First-principles data

| Crystal | Space group | Method | Result | experiment |
|---|---|---|---|---|
| RbSrZnCl5 | #15 | r2SCAN+rVV10 | electric field gradient Vzz at Rb 4.65 ×10²¹ V/m²; electric field gradient asymmetry η at the rubidium nucleus 0.65; absolute value of the nuclear quadrupole coupling constant of rubidium 15.0 MHz; highest pure quadrupole resonance frequency of rubidium 8.02 MHz; electric field gradient Vzz at Sr -7.08 ×10²¹ V/m²; electric field gradient asymmetry η at the strontium nucleus 0.22 | - |
| CuMn2Se2S2 | #216 | DFT-HSE06 | calculated band gap in one spin channel 1.54 eV | - |
| Sc2Fe2C3 | #12 | DFT-r2SCAN | scandium 3d density of states at the Fermi energy per eV per scandium atom 0.35; iron 3d density of states at the Fermi energy per eV per iron atom 0.54; carbon 2p density of states at the Fermi energy per eV per carbon atom 0.14 | - |
| K2BaRuO4 | #119 | DFT-r2SCAN | absolute value of the nuclear quadrupole coupling constant of ruthenium 13.6 MHz; highest pure quadrupole resonance frequency of ruthenium 4.09 MHz; electric field gradient Vzz at O -1.12 ×10²¹ V/m²; electric field gradient asymmetry η at the oxygen nucleus 0.56; absolute value of the nuclear quadrupole coupling constant of oxygen 0.694 MHz; highest pure quadrupole resonance frequency of oxygen 0.198 MHz | - |
| TaNbV2O6 | #146 | r2SCAN+U | absolute value of the nuclear quadrupole coupling constant of niobium 65.8 MHz; highest pure quadrupole resonance frequency of niobium 10.9 MHz | - |
| Cs2CrPu3O12 | #12 | r2SCAN+U | local magnetic moment on Cr 2.25 Bohr magnetons | - |
| ScMg2Pd9 | #123 | DFT-r2SCAN | average net Bader charge per Sc atom 1.67 e; average net Bader charge per Mg atom 1.62 e; average net Bader charge per Pd atom -0.54 e | - |
| YAgAu | #123 | DFT-r2SCAN | C11 118 GPa; C12 79.8 GPa; C13 73.1 GPa; C33 177 GPa; C44 31.6 GPa; C66 67.9 GPa | - |
| LaAuAs2 | #129 | DFT-r2SCAN | As 4s-band center vs. EF (occupied states) -10.54 eV; 4p-projected electron count per As site in the occupied bands 3.6; As 4p-band center vs. EF (occupied states) -2.59 eV | - |
| Sc4Fe2Ga5 | #10 | DFT-r2SCAN | highest spin moment in any atom-centred sphere 2.24 Bohr magnetons | - |
| NaBi(SeO4)2 | C2/m | DFT-r2SCAN | bulk modulus 27 GPa | - |
| Ag6RuF12 | #148 | r2SCAN shifted to the HSE06 gap | refractive index extrapolated to infinite wavelength 5.51; high-frequency relative permittivity 30.4; index of refraction at 589 nm 1.29; birefringence in the long-wavelength limit 3.772; birefringence (λ = 589 nm) 0.289; optical absorption edge at 1 μm⁻¹ (direct transitions only) 0.20 eV | - |
| spinel CoFe2O4 | - | r2SCAN+U | magnetic polarization J 1.08 T | saturation magnetisation = 0.5 T (inverse spinel, 298 K) |
| NpIr2B2C | #139 | DFT-r2SCAN | magnetic polarization J 0.53 T; electron spin polarisation at εF 44 % | - |
| LaAgAl2Si | I4mm | DFT-r2SCAN | interband contribution to ε2 at 3 eV 16; interband contribution to ε2 at 5 eV 7.0 | - |
| KLi6IrO6 | #166 | r2SCAN shifted to the HSE06 gap | calculated absorption threshold measured from the band-gap energy 0.09 eV; optical absorption edge at 10 μm⁻¹ (direct transitions only) 1.83 eV; direct absorption coefficient at 589 nm 5.9 per μm; ideal solar conversion efficiency of a 0.5 micron thick PV cell without phonon-assisted absorption 19.3 % | - |